Computed values

[transition-state theory on rev-vdW-DF2//r²SCAN+rVV10] a-TiO2 with an OH site density of 4.1 sites/nm², reaction C4H9S* + H* → BuSH at a full inhibitor layer of butanethiol (bound by BuSH + OH* → C4H9S* + H2O; 2.7 per nm²), A = 1.46 nm² per cell (remark: r2SCAN+rVV10 missed its lab check on layers' densities and losses; a higher saddle may lie on the way; one patch of a glass that a learned potential made; the reference surface relaxed to a lower form): forward Arrhenius activation energy at 250 °C = 0.67 eV, base-10 logarithm of the forward rate constant in s⁻¹ at 250 °C = 6.3, common logarithm of the rate coefficient for the reverse process (per second) at 250 °C = 2.4
[r²SCAN+rVV10] HfO2 (polar orthorhombic Pca2₁) doped with La on 6.25% of the cation sublattice and charge-balanced by vacancies on 1.56% of O sites, ε_biax = -1%, (001) film, one Hf30La2O63 SQS, monodomain, axes: 1 long, 3 along P (P = 0 in fluorite) (remark: not checked against measurements): stiffness tensor element c11 = 405 GPa, stiffness tensor element c22 = 380 GPa, stiffness tensor element c33 = 394 GPa, stiffness tensor element c23 = 137 GPa, stiffness tensor element c13 = 129 GPa, stiffness tensor element c12 = 165 GPa
[ωB97M-V/SMD//B3LYP-D4 with no outer waters] [Sn(C3H4N2)(H2O)3]2+ cation in aqueous media, distorted seesaw, singlet, ligand bound by 1 ring N, protonated at ring N; ligand, in any protonation state: imidazole: Sn–N(ring) Wiberg bond index = 0.49, lowest Wiberg index between tin and an aqua ligand = 0.26, largest Sn–O(water) Wiberg bond index = 0.34
[r²SCAN + T-matrix and Boltzmann transport] magnesium oxide MgO [Fm-3m], Ni interstitial (Ni_i), neutral, defect concentration 1 × 10²⁰ cm⁻³ (remark: this method missed its lab check; rough, as an atom is too loosely held to be harmonic): lattice thermal conductivity at room temperature with a boundary scattering length of 20 nm = 14.4 W m⁻¹ K⁻¹, lattice thermal conductivity at room temperature with a boundary scattering length of 100 nm = 20.6 W m⁻¹ K⁻¹, lattice thermal conductivity at room temperature with a boundary scattering length of 1000 nm = 25.6 W m⁻¹ K⁻¹
[r²SCAN-D4/SMD//B3LYP-D4] the aqueous oxidation of the Si-Si bond of Si(AsH2)(SiH3)(OH)-SiH3 (a cluster model of silicon with arsenic) by peracetic acid, 3 further explicit waters, etchant at 1 mol/L, multistep oxidation (remark: this method missed its lab check): relative Gibbs energy of the pre-reactive complex (25 °C, separated reactants as zero) = 14.9 kJ/mol, Gibbs free energy difference ΔG at 25 °C of transition state 1 (Si-O formation accompanied by H transfer) with respect to the sum of the isolated reactants = 65.5 kJ/mol, relative Gibbs energy of the intermediate adduct (25 °C, separated reactants taken as zero) = 52.5 kJ/mol, relative free energy ΔG of transition state 2 (Si–O formation with rupture of Si–Si and O–O) at 25 °C with the separated reactants taken as zero = 44.7 kJ/mol, Gibbs free energy of the product complex relative to the separated reactants at 25 °C = -493.8 kJ/mol
[CCSD(T)//ωB97X-D3(BJ)] the gas-phase dissociative ionization e⁻ + GeHFCl2 → GeHCl2⁺ + F + 2 e⁻ (remark: not checked against measurements): thermochemical reaction threshold ΔE(0 K) = 13.52 eV
[DFT (r2SCAN)] non-crystalline In–Ga–Zn oxide with [In]:[Ga]:[Zn] = 2:1:1, O atom (of a hydroxyl; neighbours Ga at 2.03 Å (which has 5 O), In at 2.30 Å (4 O); H at 0.980 Å; 0.98 Å from the defect) at interstitial H (charge -1; as a hydroxyl; nearest metals Ga at 2.4 Å, Ga at 2.7 Å, In at 2.7 Å, Ga at 2.8 Å and Ga at 3.1 Å) (remark: such values missed their lab check; a learned potential made the glass; the structure isn't a minimum in HSE06; it may ionize in a larger cell; metals trap two of the electrons, and in HSE06 such forms are almost never as stable as charge +1; the sign means little, as η is near 1): ¹⁷O quadrupolar coupling constant C_Q = 5.34 MHz, EFG tensor asymmetry = 0.94
[HSE06//r²SCAN+rVV10] initially adsorbate-free β-Ga2O3(010) surface in a rearranged configuration, carrying adsorbed H at 7.3/nm², removal of one surface atom as H2O(g), surface area of 1.37 nm² per cell (remark: not checked against measurements; a rebuilt layer, which a real surface needn't reach; an upper bound): E_rem, lowest value among the sites found, any ligands sourced from the surface = 1.81 eV
[rev-vdW-DF2] substitutional F at the Mo site 4.6 Å below the Si-terminated (10-11) surface of hexagonal MoSi2, F displaced from the lattice site after relaxation: F z-coordinate relative to the top atoms of the clean slab (positive towards vacuum) = -3.82 Å, displacement Δr of F from its nominal lattice site = 1.05 Å, minimum F–Si interatomic distance = 1.77 Å, atoms-in-molecules (AIM) charge of fluorine = -0.93 e, maximum host-atom displacement Δr_max = 0.43 Å
[DFT (r2SCAN)] titanium aluminum nitride TiAlN2 [I4_1/amd], Sn replacing N (Sn_N), alloy with ordered site occupancies (remark: not checked against measurements): solution energy of Sn relative to bulk Sn and N2 = 13.98 eV
[harmonic transition-state theory on r²SCAN+rVV10//rev-vdW-DF2] surface dissociation step CH3CHCH* + * → CH2CHCH* + H* on Al/Ni-terminated NiAl(110) (remark: the same calculation in rev-vdW-DF2 missed its lab check on barriers): base-10 logarithm of the forward reaction rate constant in s⁻¹ at 200 °C = 0.2, base-10 logarithm of the forward reaction rate constant in s⁻¹ at 300 °C = 2.3, base-10 logarithm of the forward reaction rate constant in s⁻¹ at 400 °C = 3.9, base-10 logarithm of the per-site reverse rate constant in s⁻¹ at 300 °C and unit coverages = 3.1
[r²SCAN+rVV10] OSG (SiCOH) with one methyl group per three Si atoms (modeled as Si30C10O55H30), one HF molecule, at one cell's bottleneck, in a ring of 10 Si and 10 O atoms, centred 2.62 Å from the nearest atom of the undisturbed glass, closest contact H to H 2.14 Å, at the transition state (remark: the glass is a bond-switching model): net AIM charge on the molecule = -0.02 e, length of the intramolecular bond (r_intra) = 0.934 Å, greatest distance moved by any atom of the glass = 0.17 Å, deformation energy of the glass = 0.04 eV
[ωB97X-D3(BJ)] gas-phase oxidative addition of NH3 to IrCl3 to form IrH(NH2)Cl3 (remark: a ground state's spin is unsure): q(Ir) (Hirshfeld, product) = 0.38 e
[DFT (r2SCAN)] an N dangling bond (backed by three Ga) with S in place of the N near the interface of Al2SiO5 on GaN(0001), 1.2 Å into the GaN from interface 2, the N face, (000-1), of GaN against Al2SiO5 (remark: one site in one model; shallow levels aren't counted): preferred charge state in the p-type limit (Fermi level at the GaN VBM) = 1 e, q (EF at GaN CBM) = 0.00 e
[transition-state theory on ωB97M-V//r²SCAN+rVV10] a-SiO2 with an OH site density of 4.1 sites/nm², Si3H8 adsorbed, A = 1.45 nm² per cell (remark: not checked against measurements; one patch of a glass that a learned potential made; the slab has a lower form): Arrhenius desorption activation energy of the intact molecule at 250 °C = 0.62 eV, log10 of the rate constant for non-dissociative desorption in s⁻¹ at 150 °C = 9.7, log10 of the rate constant for non-dissociative desorption in s⁻¹ at 250 °C = 11.2, log10 of the rate constant for non-dissociative desorption in s⁻¹ at 350 °C = 12.1, log10 of the rate constant for non-dissociative desorption in s⁻¹ at 450 °C = 12.8
[rev-vdW-DF2] Ta(NH3)Br4(ads) on nitrogen-terminated ε-TaN(10-11) (remark: some starts fell apart, so it may be short-lived): net atoms-in-molecules (AIM) charge of the adsorbate = -0.43 e, change in work function due to adsorption of one adsorbate per 1.12 nm² = 0.38 eV, harmonic ν_max of the adsorbate = 3418 cm^-1
[r²SCAN-D4//ωB97X-D3(BJ)] gas-phase dissociation Ge(hmds) → Ge + hmds, hmds: bis(trimethylsilyl)amido (remark: not checked against measurements; an atom's spin-orbit lowering may be too small): BDE at 0 K = 3.67 eV
[hybrid DFT (HSE06)] MgAl2O4 spinel [Fd-3m], Ge on Mg's site (remark: the host's gap may be too narrow): charge-state transition level (+2/0) referenced to the VBM = 4.60 eV, charge-state transition level (+2/0) under the CBM = 2.58 eV
[HSE06 on r²SCAN+rVV10 geometries] Hf0.5Zr0.5O2 (polar orthorhombic Pca2₁) doped with Ga on 6.25% of the cation sublattice and charge-balanced by vacancies on 1.56% of O sites, polar-phase (001) in-plane lattice, ε∥ = +1%, this phase in its lowest-energy epitaxial orientation, single quasirandom Hf15Zr15Ga2O63 supercell (remark: not checked against measurements): computed energy band gap (counting any defect levels) = 5.10 eV
[binary-encounter-Bethe (BEB) theory on Hartree-Fock orbitals with an ωB97M-V threshold] gaseous MoH5, name: molybdenum pentahydride (remark: not checked against measurements; Hartree-Fock's electronic state may differ from DFT's): Maxwellian electron-impact ionization rate coefficient at Te = 2 eV = 2.2e-16 m³/s, Maxwellian electron-impact ionization rate coefficient at Te = 3 eV = 1.8e-15 m³/s, Maxwellian electron-impact ionization rate coefficient at Te = 5 eV = 1.2e-14 m³/s, Maxwellian electron-impact ionization rate coefficient at Te = 10 eV = 5.9e-14 m³/s
[r²SCAN+rVV10] adsorbed tantalum cluster of 5 atoms on single-layer WSe2, before reaction with the surface (remark: this method missed its lab check; rests on an intact structure that is metastable against reacting with the surface; the program warned about an electronic state; the flat form isn't level): energy of the heaped or upright form less the flat-lying form = -2.11 eV
[DFT-PBEsol] homoepitaxial Pt cluster of 2 atoms on Pt(111), most stable cluster geometry obtained, surface reaction not included (remark: the same calculation in r2SCAN+rVV10 missed its lab check): energy released per atom when isolated adatoms aggregate into the cluster (positive if exothermic) = 0.21 eV, dissociation energy for loss of one atom as an isolated adatom = 0.43 eV, excess energy per atom relative to the bulk metal = 1.21 eV
[r²SCAN + transition-state theory] an O vacancy in amorphous In-Ga oxide (In:Ga = 1:1), 180-atom sample no. 1 (remark: a learned potential made the glass; not checked against measurements): diffusion activation energy of the defect (charge state +2, 100–400 °C) = 1.35 eV, log10 of the diffusion pre-exponential factor D0 in cm²/s, charge state +2, 100 to 400 °C = -1.7
[ωB97M-V//ωB97X-D3(BJ)] gas-phase dissociation Ti(MeCp)F3⁻ → Ti(MeCp)F2⁻ + F (remark: not checked against measurements; a ground state's spin is unsure): 0 K dissociation energy = 5.95 eV
[harmonic transition-state theory on RPBE//rev-vdW-DF2] reaction Ni(CH2CHCH2)(Cp)* → Ni(cyclo[CCHCHCHCH])(CH2CHCH2)* + H* on Si-terminated NiSi2(111) precovered with 5.2 I per nm², in-plane cell area 1.15 nm² (remark: the surface itself rearranges; DFT didn't follow the whole path; may be too fast, as any rise to the separated fragments isn't counted): log10 of the reactive sticking coefficient at 300 °C, neglecting site blocking by the layer = -37.6
[DFT (r2SCAN)] fcc Cu(100) with a thin melt-quenched Ta overlayer, layer atom density 26 per nm², sample mean (N = 2), simulation cell area 102 Å² (remark: a learned potential made the layer): d(Cu–Ta), mean over bonds between added atoms and substrate = 2.84 Å
[DD-PBE0 on HSE06 geometries] monoclinic HfO2, F-H pair (F_i–H_i), charge +1, spin 1/2, about C1 symmetry, nucleus: Hf with 7 O at 2.07 to 2.20 Å, 2.17 Å from the atom with the most spin: integrated spin magnetization in the atom's Voronoi volume = -0.015 electrons
[ωB97M-V/SMD//B3LYP-D4] aqueous Si(OH)3-H + HF reaction (Si-H cleavage), 3 additional explicit water molecules, 1 M etchant, associative mechanism (remark: this method missed its lab check): gas-phase electronic contribution to the activation free energy at 25 °C = 47.5 kJ/mol, solvation part of ΔG_act (continuum model, T = 25 °C) = -30.6 kJ/mol, zero-point component ΔE_ZPE of the Gibbs activation energy at 25 °C = 5.5 kJ/mol, thermal enthalpy part of the Gibbs energy barrier at 25 °C = -1.9 kJ/mol, -TΔS term in the Gibbs free energy barrier at 25 °C = 51.5 kJ/mol
[r²SCAN ΔSCF] amorphous InGaZnO4 of low density (4.75 g/cm³), metal with a share of the trapped electrons at an O vacancy (charge 0) (remark: not checked against measurements; a learned potential made the glass; most sites include a lasting rearrangement of the glass): avg. ΔBE(Zn 2p) (7 Zn sites, vs. mean Zn BE of the defect-free film) = -0.02 eV, lowest Zn 2p chemical shift from the mean zinc binding energy in the defect-free film (7 sites where the atom is zinc) = -0.74 eV, Zn 2p binding energy minus its mean over Zn atoms in the defect-free film, highest of 7 sites where the atom in question is Zn = 0.50 eV, 1σ spread of the Zn 2p core-level binding-energy shift over 7 sites where that atom is Zn = 0.42 eV, mean Zn 2p core-level binding-energy shift over the 4 sites bonded to 2 O (relative to the Zn mean in the defect-free film) = 0.22 eV, mean Zn 2p core-level binding-energy shift over the 3 sites bonded to 3 O (relative to the Zn mean in the defect-free film) = -0.34 eV
[G0W0 from r²SCAN + r²SCAN relaxation energies] cubic CdS [F-43m], Sb replacing S (Sb_S) (remark: a charge may not be stable; an unsure finite-size correction; may be too deep; not converged with the cell's size; not checked against measurements): charge-state transition level (+5/+3) referenced to the VBM = 0.12 eV
[scalar-relativistic r²SCAN] an isolated pair of neutral O and Ti atoms, lowest electronic state found, classical scattering by the repulsive part of the potential, by centre-of-mass energy (remark: not checked against measurements): transport cross-section σtr at E = 100 eV = 1.98 Å², transport cross-section σtr at E = 300 eV = 1.19 Å², transport cross-section σtr at E = 1000 eV = 0.573 Å², transport cross-section σtr at E = 3000 eV = 0.233 Å²
[ωB97M-V//ωB97X-D3(BJ)] the gas-phase dissociative electron attachment e⁻ + Ta(allyl)Cl4 → TaCl4⁻ + allyl (remark: not checked against measurements; a ground state's spin is unsure): thermochemical reaction threshold ΔE(0 K) = -0.08 eV